Computed values

GaSe, neutral v<sub>Se</sub> center in a sheet, 64-atom cell, Ga-rich
functional: PBE
ΔE<sub>f</sub>: 1.50 eV

Hf<sub>2</sub>ZrSnO<sub>8</sub> [I-42m, #121]
functional: r²SCAN
formation energy: -3.34 eV per atom

MoSSe [P-6m2, #187], neutral v<sub>Mo</sub> center (next to 6 S), 24-atom cell
functional: rev-vdW-DF2
mean outward relaxation of the nearest neighbours around the defect: 0.025 Å
largest atomic shift in the host crystal: 0.051 Å

Zn3SO2 [Cmc21], (110) surface, 10.4 Å film
functional: PBE0@PBE
EA: 4.15 eV

ScS, (110) film, about 9 Å thick, with Pb for the outermost Sc
functional: PBEsol
average DOS within approximately ±0.2 eV of the Fermi level: 0.399 states/eV per atom

Ge<sub>3</sub>Si<sub>3</sub>N<sub>8</sub> [P-6, #174], C<sub>N</sub> center (next to 3 Ge), 1 in 16
functional: LDA
net spin magnetic moment per cell: 0.994 μ_B
largest local magnetic moment (spin contribution): 0.730 μ_B

Nb<sub>5</sub>CrGa<sub>2</sub> [P-4m2, #115]
functional: vdW-DF
remark: doubtful: it includes the strain energy of another functional's geometry
enthalpy of mixing ΔH<sub>mix</sub> from the Pm-3n end members Cr<sub>3</sub>Ga and Nb<sub>3</sub>Ga: 29.03 meV/atom

CuPt-ordered InGaP<sub>2</sub> [R3m, #160]
functional: PBE
cell parameter a: 4.053 Å
c lattice constant: 19.93 Å
ρ: 4.331 g/cc
average nearest-neighbor distance: 2.434 Å
min. internuclear distance: 2.378 Å